First-principles data

[HSE06 hybrid DFT] HgZn5S3Se3 (Pm), neutral S-on-Se antisite (site 3 of 3), 24-atom cell: calculated max. energy gap near E_F = 2.122 eV, calculated highest occupied to lowest unoccupied eigenvalue gap = 2.122 eV
[SOGGA11-X] hexagonal CsI3V (P6_3/mmc) (remark: not the ground state): calculated max. energy gap near E_F = 5.863 eV, calculated highest occupied to lowest unoccupied eigenvalue gap = 5.863 eV, maximum local spin moment = 2.697 μ_B; vs lab value: ordered moment 1.64 μB (CsNiCl3 type, for V, neutron diffraction)
[vdW-DF3-opt1] cubic MoNi5 (F-43m), rhenium substituting for molybdenum (Re_Mo), 1 of 4 replaced: density of states N(E) averaged over approximately E_F ± 0.4 eV = 1.078 states/eV per atom
[r2SCAN meta-GGA] Pb3SnS4 (C2/m): unit-cell parameter a = 7.270 Å, b-axis lattice constant = 4.197 Å, cell length c = 13.92 Å, theoretical density = 6.897 g/cm^3, ⟨d_NN⟩ = 2.959 Å, S–neighbour distance averaged over the 6 closest atoms = 2.968 Å
[HSE06 hybrid DFT] orthorhombic GaLaPt2 (Pnma), aluminum substituting for platinum (Al_Pt) (5-fold site), 1 of 16 replaced: substitution energy E_sub = 1.1 eV
[r2SCAN meta-GGA] (001) perovskite O3RuY surface, 7.7 Å thick layer: ⟨d_NN⟩ = 2.034 Å, film thickness (nucleus to nucleus) = 6.689 Å, closest atom–atom distance = 1.923 Å
[r2SCAN+rVV10] orthorhombic MoTe8TiW2 (Pmm2), bismuth substituting for titanium (Bi_Ti), 1 of 4 replaced: unit-cell parameter a = 3.601 Å, b-axis lattice constant = 14.09 Å, cell length c = 6.293 Å, avg. dopant–NN distance (6 neighbors) = 3.011 Å, relative variation of the volume per atom = 2.143 %
[DFT (PBEsol)] monoclinic Al4O7Sr (C2/c), sodium substituting for aluminum (Na_Al) (site 1 of 2), 1 of 8 replaced: substitution energy E_sub = 8.2 eV
[r2SCAN meta-GGA] (100) tetragonal Cu2MoTi5 surface (I4/mmm), 4.4 Å thick layer: calculated band gap = 0.0 eV
[r2SCAN meta-GGA] Pd2V, (100)-oriented film, ~12 Å thick, outermost Pd replaced by Pt: density of states N(E) averaged over approximately E_F ± 0.2 eV = 0.906 states/eV per atom
[r2SCAN meta-GGA] ZrNiSi (P4/nmm), (001) surface, 12.7 Å film: density of states N(E) averaged over approximately E_F ± 0.2 eV = 0.508 states/eV per atom
[HSEsol] Mg4CuO5 (I4/mmm), (110) surface, 4.2 Å film (remark: doubtful: this k-mesh is coarse for a metal): VBM depth below vacuum = 5.6 eV